DFT results

CeHI2 in P63/mmc by SCAN+rVV10 → density of states N(E) averaged over approximately EF ± 0.2 eV 1.538 states/eV per atom, spin polarisation of the electronic states near the Fermi level 100 %, largest local spin magnetic moment μ_spin 0.957 Bohr magnetons
BaAgZn2 in R3m by r²SCAN+SOC → density of states N(E) averaged over approximately EF ± 0.2 eV 0.547 states/eV per atom, mean Fermi velocity ⟨vF⟩ 5.729 10⁵ m/s
HfPtNiZn in F-43m by PBEsol → density of states N(E) averaged over approximately EF ± 0.2 eV 0.563 states/eV per atom, mean Fermi velocity ⟨vF⟩ 5.306 10⁵ m/s
HfZrMn4 in F-43m, ε = +1% along [110], all other strain components zero by PBEsol → density of states N(E) averaged over approximately EF ± 0.2 eV 1.077 states/eV per atom, spin polarisation of the electronic states near the Fermi level 38.19 %, largest local spin magnetic moment μ_spin 0.867 Bohr magnetons, strain energy 1.141 meV/atom, σ_uniaxial (tensile > 0) 2.698 GPa